Simulation summary

tetragonal Pb<sub>3</sub>MgO<sub>4</sub> in I4mm, #107, +1.5% biaxial strain parallel to (001) by rev-vdW-DF2 → atomic volume 20 Å^3/atom